Computed values

r²SCAN+rVV10 run on clean GaAs (110) facet, reaction Ga(C2H5)3(g) → Ga(C2H5)2* + C2H5* (dissociative adsorption; Ga(C2H5)2 goes to the As atom and C2H5 to the Ga atom) at two top atoms that face each other across a trough (bare Ga and bare As), 1.35 nm² simulation cell finished: length of the newly formed Ga-As bond in the product = 2.49 Å, length of the newly formed C-Ga bond in the product = 2.04 Å